Calculated properties

According to HSE06, NbO(AsO4) (Pna21) has a theoretical E_g (direct) of 4.43 eV and a theoretical E_g (with SOC) of 4.38 eV.

According to r²SCAN, Ba3ScGa2O8 (C2/m) has a theoretical E_g (direct) of 1.21 eV.

According to r2SCAN+rVV10, Rb2SrThSe4 (P2/m) has a theoretical E_g (direct) of 2.35 eV and a theoretical E_g (with SOC) of 2.27 eV.

According to HSE06, Ta₃PuRb₂O₁₂ (R3̄m) has a theoretical E_g (direct) of 2.54 eV.

According to HSE06, PdCdF₆ (R3̄) has a theoretical E_g (direct) of 4.08 eV and a theoretical E_g (with SOC) of 4.07 eV.

At the HSE06 level, ThSrK₂Se₄ (P2/m) shows a theoretical E_g (direct) of 2.75 eV, a theoretical E_g (with SOC) of 2.67 eV and a theoretical spin-orbit-corrected direct band-gap energy of 2.67 eV.

According to HSE06, KGdZnSe3 (Cmcm) has a theoretical E_g (direct) of 3.03 eV.

At the r2SCAN+rVV10 level, LiAt (P63mc) shows a theoretical E_g (direct) of 3.75 eV, a theoretical E_g (with SOC) of 2.85 eV and a theoretical spin-orbit-corrected direct band-gap energy of 2.85 eV.